Simulation summary

Formula	Symmetry	System	Functional	Result
Cs2Ge2Se5(110) surface	No. 15	outermost layer Se, subsurface Cs	r²SCAN+rVV10	energy of occupied surface states above the valence band maximum 0.14 eV; mean in-plane tensile surface stress 0.1 N/m
Ba2BiAlS5(100) surface	No. 36	outermost layer Ba2BiAlS5, subsurface Ba2BiAlS5, from the bulk band edges	HSE06 hybrid DFT	electron affinity (EA) 2.48 eV